Computed values

Crystal	Space group	Case	Method	Net spin on all the Hf atoms [electrons]	Net spin on all the Mg atoms [electrons]	Net spin on all the O atoms [electrons]	Net spin on all the Y atoms [electrons]
monoclinic HfO2	P21/c	Mg on Hf's site next to Y on Hf's site, charge 0, spin 1/2, about C1 symmetry	PBEsol on HSE06 geometries	-0.01	0.00	1.01	0.00